SnSiO4 (space group F-43m), on the lattice of TiSiO4 by HSE → calculated bandgap energy 5.63 eV
orthorhombic NbMoReWS8 (space group Pmm2) by PBE+D3(BJ) → E_form -0.92 eV atom⁻¹
monoclinic Si4CSn3 (space group Pm), +2% uniaxial strain along [010] by PET-MAD-S 1.6 (machine-learned potential) → mean atomic volume 22.1 A^3/atom
orthorhombic AgAuSn8 (space group C222) by PET-OMat-S (machine-learned potential) (remark: without LO-TO splitting) → highest-frequency Γ mode without LO–TO splitting 132 cm^-1
rhombohedral TiSi4C5 (space group R3m), at 4 GPa by r2SCANh → calculated bandgap energy 1.87 eV
MoSSe, 2D slab, +2.4% uniaxial strain along a shortest lattice vector by GGA-PBE → lowest optical-branch frequency at the BZ center (negative for an imaginary mode) 197.2 cm^-1
orthorhombic K3Na2Cl5 (space group Immm), +0.5% uniaxial strain along [010] by HSE06@PBE → calculated lowest direct band-gap energy E_dir 6.395 eV
PbSnSbBi (space group R3m), on the lattice of PbSnAsBi by GGA-PBE → mean density of states in a window of roughly ±0.2 eV centred on EF 0.502 states/eV per atom, ⟨vF⟩ 6.031 10⁵ m/s
Ti3Ta3Al2C4 (space group P-3m1), -0.8% biaxial strain in the (11-20) plane by MACE-MPA-0 (machine-learned potential) → E_strain 2.113 meV atom⁻¹, average in-plane normal stress (+ tensile, − compressive) -3.322 GPa
cubic perovskite PbTiO3, at 7.5 GPa by GGA-PBE (remark: without LO-TO splitting) → highest-frequency Γ mode without LO–TO splitting 502 cm^-1 [lab value: PbTiO3 (tetragonal, P4mm) at ambient pressure: highest zone-centre phonon = 794 cm⁻¹ (single crystal, A1(LO3) mode, Raman)]
hexagonal TaN (space group P-6m2), on the lattice of VN by WC → mean density of states in a window of roughly ±0.2 eV centred on EF 0.085 states/eV per atom
cubic TcO3 (space group Pm-3m) by r2SCAN+SOC (remark: doubtful) → mean density of states in a window of roughly ±0.2 eV centred on EF 0.242 states/eV per atom
RuCo (space group Pm-3m) by MACE-MPA-0 (machine-learned potential) → mean atomic volume 12.5 A^3/atom
rhombohedral Cs2LiInCl6 (space group R-3m) by GGA-PBEsol → electron band mass 0.72 mₑ
rhombohedral MoSeTe (space group R3m), +1% biaxial strain in the (0001) plane by PET-OMat-S+D3(BJ) (machine-learned potential) → mean atomic volume 22.2 A^3/atom
triclinic Be4I5Br3 (space group P1), at 1.5 GPa by PET-MAD-S 1.6+D3(BJ) (machine-learned potential) → mean atomic volume 28.4 A^3/atom